Calculated properties

bare alpha-Al2O3 (0001), C atom (in C11H10Co2O5; bonded to H, C and 2 Co) of the adsorbed product of the step CCTBA → CO* + C11H10Co2O5* (CCTBA dissociates at its Co-C bond), adsorption density 0.73 nm⁻²
functional: PBEsol ΔSCF on r2SCAN+rVV10 geometries
remark: not checked against measurements; the product may have lower forms
core-level C 1s binding-energy shift (relative to C bonded to H, C and 2 Co in gaseous CCTBA): -1.16 eV

bare Pt(111), C atom (in CH3; bonded to 3 H, and to Pt of the surface; one of 2 alike) of reacted InMe3 (split into CH3In (on Pt) and 2 × CH3 (on Pt)), coverage 0.94 per nm²
functional: RPBE ΔSCF on r2SCAN+rVV10 geometries
remark: not checked against measurements; other products may be lower
work-function-corrected C 1s BE shift (adsorbate-free surface Φ added) relative to C coordinated to 3 H and one In in trimethylindium (TMI) vapor: -0.69 eV

clean AlN(10-10) slab, C atom (in C2H6N; bonded to 3 H and N; C-N 1.42 Å) of the adsorbed product of the step Ti(NMe2)4 → Ti(NMe2)3* + NMe2*, adsorption density 1.08 nm⁻²
functional: HSE06 ΔSCF on r2SCAN+rVV10 geometries
remark: not checked against measurements; the product may have lower forms
ΔBE(C 1s) referenced to C with 3 H neighbors and one N neighbor in gaseous Ti(NMe2)4, 8-atom average: -0.25 eV

Mo(110) surface with a 1/2 ML (2×1) oxygen overlayer in threefold sites, C atom (in C8H24N4Ta; bonded to 3 H and N; one of 8 alike) of reacted Ta(NMe2)5 (split into C8H24N4Ta (on Mo and O) and C2H6N (on Mo)), adsorption density 0.89 nm⁻²
functional: r2SCAN ΔSCF on r2SCAN+rVV10 geometries
remark: not checked against measurements; other products may be lower
C 1s BE shift (adsorbate-free surface WF added, ref. C bonded to 3 H and N in PDMAT gas): -0.12 eV
initial-state part of the C 1s shift (relative to C bonded to 3 H and N in gaseous Ta(NMe2)5, after adding the adsorbate-free surface's work function): 1.95 eV

hydroxylated anatase TiO2(001), with 4.7 terminal OH per nm², C atom (in C11H24HfN3; bonded to 3 H and N; one of 6 alike) of reacted HfCp(NMe2)3 (turned into C11H24HfN3 (with H from the slab, on O)), coverage 0.78 per nm²
functional: HSE06 ΔSCF on r2SCAN+rVV10 geometries
remark: not checked against measurements; the real surface's full reconstruction is left out; other products may be lower
C 1s core-level shift relative to C bonded to 3 H and one N in gas-phase CpHf(NMe2)3: -0.15 eV

NH2/NH-terminated β-Si3N4(0001) with 6.0 NH2 nm⁻² and 6.0 NH nm⁻², C atom (in a molecule with no bond to the surface; bonded to H, 2 C and Hf; one of 10 alike) of intact adsorbed HfCp2Cl2, adsorption density 0.67 nm⁻²
functional: r2SCAN ΔSCF on r2SCAN+rVV10 geometries
remark: not checked against measurements
core-level C 1s binding-energy shift (relative to C bonded to H, 2 C and Hf in gaseous HfCp2Cl2): -1.40 eV
initial-state part of the C 1s shift (relative to C bonded to H, 2 C and Hf in gaseous HfCp2Cl2): -0.55 eV
final-state (screening) part of the C 1s shift (relative to C bonded to H, 2 C and Hf in gaseous HfCp2Cl2): -0.85 eV

silicon (100) surface in the 2×1 reconstruction with one chlorine atom bonded to each dimer atom, C atom (in C6H18AlN3; bonded to 3 H and N; C-N 1.44 Å; one of 4 alike) of reacted Al(NMe2)3 (turned into C6H18AlClN3 (with Cl from the slab, on Si)), adsorption density 0.85 nm⁻²
functional: HSE06 ΔSCF on r2SCAN+rVV10 geometries
remark: not checked against measurements; other products may be lower
C 1s BE shift referenced to C with 3 H and one N as bonded neighbours in Al(NMe2)3 vapour: -1.14 eV

hydroxylated m-HfO2(-111) with terminal and bridging OH coverages of 2.3 and 2.3 nm⁻², C atom (bonded to 2 H, N and C; one of 4 alike) of intact adsorbed SiH2(NEt2)2, adsorption density 0.57 nm⁻²
functional: r2SCAN ΔSCF on r2SCAN+rVV10 geometries
remark: not checked against measurements
shift in C 1s binding energy relative to C bonded to 2 H, N and C in gas-phase SiH2(NEt2)2 (BDEAS): -0.99 eV
initial-state part of the C 1s shift (relative to C bonded to 2 H, N and C in gaseous SiH2(NEt2)2): 0.14 eV
final-state (screening) part of the C 1s shift (relative to C bonded to 2 H, N and C in gaseous SiH2(NEt2)2): -1.13 eV

hydroxylated monoclinic ZrO2(001) surface (7.5 bridging OH/nm²), C atom (in C6H16HfN2; bonded to 2 H, N and C; one of 2 alike) of the adsorbed product of the step O-H* + O-Hf(NEtMe)3* → (O)2Hf(NEtMe)2* + HNEtMe (earlier: Hf(NEtMe)4 binds at O-H and loses NEtMe as HNEtMe), adsorption density 0.93 nm⁻²
functional: HSE06 ΔSCF on r2SCAN+rVV10 geometries
remark: not checked against measurements; the product may have lower forms
C 1s binding energy shift relative to C bonded to 2 H, N and C in gas-phase Hf(NEtMe)4: -0.45 eV

amorphous SiO2 with 2.1 OSiMe3 and 2.1 OH per nm², C atom (in C11H20O2; bonded to O and 2 C, and to C of the surface) of reacted 2,2,6,6-tetramethyl-3,5-heptanedione (enol) (turned into C12H23O2 (with CH3 from the slab, on Si)), coverage 0.69 per nm²
functional: r2SCAN ΔSCF on r2SCAN+rVV10 geometries
remark: not checked against measurements; one small patch, and a learned potential made the glass; the surface is metastable, as it has a lower form; other products may be lower
core-level C 1s binding-energy shift (relative to C bonded to O and 2 C in gaseous Hthd, 1.25, 1.43 and 1.53 Å from its heavy neighbours): -1.21 eV
initial-state part of the C 1s shift (relative to C bonded to O and 2 C in gaseous Hthd, 1.25, 1.43 and 1.53 Å from its heavy neighbours): -0.51 eV
final-state (screening) part of the C 1s shift (relative to C bonded to O and 2 C in gaseous Hthd, 1.25, 1.43 and 1.53 Å from its heavy neighbours): -0.70 eV

bare cubic TaN(100), distorted, C atom (bonded to H and 2 C, and to Ta of the surface; C-C 1.52 Å, C-surface Ta 2.27 Å) of intact adsorbed Ru(EtCp)2, coverage 0.65 per nm²
functional: RPBE ΔSCF on r2SCAN+rVV10 geometries
remark: not checked against measurements; the thin slab distorts; the surface is metastable, as it has a lower form; a lower magnetic state wasn't used; partly dissociated, with a bond stretched by over 18%; the slab is probably too thin, so it may be 0.4 eV off; a bond of the surface opens
ΔEB(C 1s) after adding the work function Φ of the adsorbate-free surface, relative to C bound to H, 2 C and Ru in gaseous (EtCp)2Ru (1.43, 1.43 and 2.18 Å from its non-H neighbors): -2.90 eV

4H-CSi, H-Sc pair (H_i–Sc_Si), 4H polytype, charge 0, on the Si site with 4 C at 1.88 to 1.89 Å, atom: C with 1 H at 1.08 Å, 3 Si at 1.90 to 1.91 Å and 1 Sc at 2.16 Å, 1.1 Å from the defect
functional: HSE06 ΔSCF on r2SCAN geometries
remark: such values missed their lab check; it made C-H's shift too negative
ΔEB(C 1s) relative to the same site in the perfect lattice: 0.59 eV
C 1s core-level binding energy shift relative to the average over C sites in the perfect crystal: 0.56 eV

Ru(0001) slab with an ordered (2×2) overlayer of O adatoms in threefold hcp positions (¼ monolayer), C atom (bonded to 3 H and N) of intact adsorbed MeNH2, adsorption density 0.99 nm⁻²
functional: RPBE ΔSCF on r2SCAN+rVV10 geometries
remark: not checked against measurements
core-level C 1s binding-energy shift (relative to C bonded to 3 H and N in gaseous MeNH2, after adding the adsorbate-free surface's work function): -0.85 eV

hydroxylated wz-ZnO(0001) (5.6 μ-OH nm⁻²), C atom (in C5H15N2Sn; bonded to 3 H and Sn) of the adsorbed product of the step O-H* + SnMe(NMe2)3 → O-SnMe(NMe2)2* + HNMe2, adsorption density 0.92 nm⁻²
functional: PBEsol ΔSCF on r2SCAN+rVV10 geometries
remark: not checked against measurements; the slab has an unscreened polarization field; the product may have lower forms
core-level C 1s binding-energy shift (relative to C bonded to 3 H and Sn in gaseous SnMe(NMe2)3): -3.02 eV

bare GaN(10-10), C atom (bonded to H, O and 2 C) of intact adsorbed AlMe2(OiPr), coverage 1.01 per nm²
functional: PBEsol ΔSCF on r2SCAN+rVV10 geometries
remark: not checked against measurements; at best metastable, as a reacted form is lower
carbon 1s core-electron binding energy shift (ΔCEBE) relative to C bonded to H, O and 2 C in gaseous (CH3)2AlOCH(CH3)2: -0.58 eV

clean MgO(100) slab, C atom (bonded to H, O and 2 C; one of 4 alike) of intact adsorbed Ti(OiPr)4, adsorption density 0.57 nm⁻²
functional: HSE06 ΔSCF on r2SCAN+rVV10 geometries
remark: not checked against measurements
core-level C 1s binding-energy shift (relative to C bonded to H, O and 2 C in gaseous Ti(OiPr)4): -1.00 eV